DFT results

compound & method & work per unit area to separate the interface into two free surfaces [J/m²] & minimum atom–atom distance between film and substrate [angstrom] & interface dipole barrier [eV] \\
\hline
HfSiO₄(101) on a CaBr₂(010) substrate & r²SCAN+rVV10 & 1.28 & 2.33 & -1.87 \\